Q: What does rev-vdW-DF2 give for CH3O on Mo(110) at an initial Cp coverage of 2.3 nm⁻² (surface cell area 1.75 nm²)?
A: The shortest O–Mo bond length between adsorbate and surface is 2.14 Å, the length of the C–H bond in the adsorbed state is 1.10 Å and the length of the C–O bond in the adsorbed state is 1.43 Å.